DFT results

α-cristobalite SiO₂(101) with a single-silanol density of 4.9 nm⁻², band of the B-O stretch of O bonded to B and Si (mixed with the symmetric B-O stretch of OH bonded to B; one mode per cell) at the reacting site before the step B-O-H* + Hf(NMe2)4 → B-O-Hf(NMe2)3* + HNMe2 (earlier: BCl3 binds at O-H and loses Cl as HCl, then H2O replaces the grafted group's Cl with OH, releasing HCl (twice)), 1.6 nm² per periodic cell by DFT (PBEsol) -> avg. bond length (stretching bonds) 1.358 Å